(001)Si/SiO₂ structure (model no. 3), Si dangling bond (backed by three O) (charge +1; 3.3 Å into the amorphous SiO2 from the interface; nearest its centre are Si at 0.0 Å, O at 1.5 Å and O at 1.6 Å) in a stack by PBEsol on HSE06 geometries (remark: atoms' shifts narrowly missed their lab check; one small model of the interface) => defect-induced O 1s XPS binding energy shift in the initial-state approximation for an atom located 4.0 Å from the center of the defect, ranked 3rd of the 3 types there in descending order of value 0.57 eV, defect-induced initial-state O 1s binding-energy shift for one atom 4.0 Å from the defect center (2nd highest value among 3 site types at that distance) 0.64 eV, initial-state O 1s core-electron binding energy shift (ΔCEBE) induced by the defect on one atom lying 4.0 Å from its centre, the highest in value of 3 classes at that radius 0.86 eV, initial-state shift in the 1s binding energy of one oxygen atom caused by the defect centered 4.1 Å away 0.87 eV
gas-phase dissociative ionization e⁻ + InMe2(O2CH) → InMe2 + O2CH⁺ (rearranged) + 2 e⁻ by ωB97M-V//ωB97X-D3(BJ) (remark: not checked against measurements) => thermochemical reaction threshold ΔE(0 K) 12.18 eV
gas-phase abstraction pathway from Ga(C₂H₅)₃ + H to Ga(CH₃CH)(C₂H₅)₂ + H₂ by transition-state theory with Eckart tunneling on PW6B95-D3(BJ)//ωB97X-D3(BJ) => log₁₀ of the second-order rate constant (cm³ molecule⁻¹ s⁻¹) in the infinite-pressure limit at 100 °C -11.8, log₁₀ of the second-order rate constant (cm³ molecule⁻¹ s⁻¹) in the infinite-pressure limit at 200 °C -11.5, log₁₀ of the second-order rate constant (cm³ molecule⁻¹ s⁻¹) in the infinite-pressure limit at 300 °C -11.2, log₁₀ of the second-order rate constant (cm³ molecule⁻¹ s⁻¹) in the infinite-pressure limit at 400 °C -11.0
P-4m2 Si₃Ge with 3.8×10²⁰ Ga atoms/cm³ occupying 1.04% of the Si positions, ordered alloy, periodic array of neutral dopants, site beside 2 Si and 2 Ge, at the undoped r2SCAN lattice, site symmetry mm2, no spin-orbit coupling by TASK on r2SCAN geometries (remark: not checked against measurements; another form is close in energy, and other methods may prefer it) => energy of the conduction valley at 0.33 of the way from Γ to Z relative to the band edge (undoped host) 0.254 eV, change on doping in the energy of the conduction valley at 0.33 of the way from Γ to Z relative to the band edge 0.000 eV
HfCp(NMe2)3 adsorbed on Si(100)-(2×1), with one OH and one H on each dimer, and every OH on the same side of the row, adsorbed without dissociation, 0.85/nm² by RPBE-D3//r2SCAN+rVV10 (remark: not checked against measurements) => adsorption energy, defined as E(adsorbate/surface) − E(surface) − E(free adsorbate) -0.89 eV
V_O with added Cl near the a-SiO₂/a-InGaZnO₄ interface, 0.3 angstroms inside the SiO₂ (amorphous) from interface 1 by hybrid DFT (HSE06) (remark: one site in one model; a nearby site is lower; a lower state of another sort isn't counted; not checked against measurements) => Eb(Cl) at EF = EV of a-InGaZnO₄ (vs. free Cl atom, Eb > 0 means bound) 0.45 eV, binding energy of Cl relative to a free Cl atom (positive if bound), Fermi level at midgap of amorphous InGaZnO₄ 1.76 eV, dissociation energy for release of a free Cl atom, EF = E_CBM of a-InGaZnO₄ 3.07 eV
Si-terminated fluorite CoSi2(111) under a thin melt-quenched Al2O3 layer, average over 2 samples of a layer with 51 atoms/nm², first interlayer spacing 0.77 Å as cut, measured to the next (Co) layer, 147 Å² surface supercell by r2SCAN + Boltzmann transport (remark: this method missed its lab check on pure metals; a learned potential made the layer) => degree of diffuse electron scattering, 1 - p (0 when purely specular) 0.828, surface-scattering contribution to the resistivity–thickness product per surface, thick-film limit 15.63 μΩ cm nm
imidazole adsorbed on bare β-Mo2N(001), adsorbed without dissociation, 0.69/nm² by r2SCAN+rVV10 (remark: this method missed its lab check; the surface is metastable, as it has a lower form) => adsorption energy, defined as E(adsorbate/surface) − E(surface) − E(free adsorbate) -2.27 eV
gaseous SnCl2(NH2), name: amidodichlorotin by ωB97X-D3(BJ) => Sn Hirshfeld charge 0.49 e, Hirshfeld charge per Cl atom -0.21 e, q_Hirshfeld(NH2 ligand) -0.08 e, Hirshfeld spin population on the Sn atom 0.53, integrated spin density on each Cl atom (Hirshfeld partitioning) 0.12, net spin population on the amido moiety in the Hirshfeld scheme 0.23
gaseous Co(O)H2, name: dihydridooxocobalt by CCSD(T)//ωB97X-D3(BJ) (remark: not checked against measurements; spin-contaminated; a species has a lower, rearranged form; the neutral has a lower form) => vertical ionisation energy (VIE) 9.57 eV, vertical EA 2.03 eV
amorphous In-Ga-Zn-O (In:Ga:Zn = 5:1:6), Zn atom (bonded to 4 O; 3.90 Å from the defect) at interstitial H (charge -1; as H on metal; nearest metals Zn at 1.6 Å, Zn at 1.7 Å, In at 2.7 Å, In at 3.4 Å and Ga at 3.6 Å) by DFT (r2SCAN) (remark: such values missed their lab check; a learned potential made the glass; usually not the lowest form at this charge; includes a lasting rearrangement of the glass) => C_Q (e²qQ/h) of ⁶⁷Zn -18.4 MHz, quadrupolar asymmetry parameter ηQ 0.77
rhombohedral BaTiO3 in R3m, interstitial As, with the pure elements as reservoirs by hybrid DFT (HSE06) (remark: a lower state may be missing; not checked against measurements) => formation energy with the Fermi level at midgap 4.11 eV, favoured charge state with the Fermi energy at the middle of the band gap 3 e, E_form at the VBM (q = +3) -2.32 eV, E_form at the VBM (q = +1) 4.15 eV, E_form at the VBM (q = -1) 10.90 eV